the reaction SiClI* → SiI* + Cl* on NiSi(010) / non-spin-polarized r2SCAN+rVV10//rev-vdW-DF2 (remark: the same calculation in rev-vdW-DF2 missed its lab check; these minima needn't be the lowest) / forward barrier height from the neighbouring reactant-side minimum to the transition state 0.559 eV / transition-state energy relative to the local minimum just after it on the reaction path 0.396 eV